Within PET-OMat-S (machine-learned potential), ordered LiGeAs0.75P0.25 [R3m] (remark: doubtful: the cell and its end members may not have kept one structure) is found to have a mixing enthalpy with respect to R3m LiGeP and R3m LiGeAs of 2.911 meV/atom.